First-principles data

Within r²SCAN, Hg2MoTe2O8 [C2/c] is found to have a mass density of 5.79 g/cm3, an energy relative to competing phases of 61 meV/atom and a cohesive energy of 3.77 eV atom⁻¹.